Calculated properties

According to HSE06 ΔSCF on r²SCAN+rVV10 geometries, a Cl atom (bonded to W; Cl-W 2.27 Å) of intact adsorbed WOCl4 on clean (0001)-oriented α-Al2O3 surface (coverage 0.73 per nm²) (remark: not checked against measurements; partly dissociated, with a bond stretched by over 18%; at best metastable, as a reacted form is lower; a bond of the surface opens; less sure, as electrons probably drifted into a level that the hole pulls down) has a Cl 2p3/2 core-level shift (CLS) from the line of Cl bound to W in gas-phase WOCl4 of -1.16 eV.
According to HSE06 ΔSCF on r²SCAN+rVV10 geometries, a Cl atom (bonded to Ta; one of 5 alike) of intact adsorbed TaCl5 on (OH + H)/Si(100)-(2×1) (one pair per dimer, all OH on one side of the row) (coverage 0.85 per nm²) (remark: not checked against measurements; the surface is metastable, as it has a lower form) has a ΔBE Cl 2p3/2 vs. gaseous TaCl5 reference averaged over 5 Cl atoms bonded to Ta of -2.52 eV.